Computed values

monoclinic GeSiSe4 [P21] / r2SCAN+D4 / volume per atom 27.6 Å3/atom
Ba3Hf3O6(BO3)2 [P-62m] / r²SCAN / net spin moment 0.00 μB per atom